Computed values

- tetragonal NaCeSe4 [P4/nbm]: r2SCAN+rVV10 site moments (Ce) 0.95 μB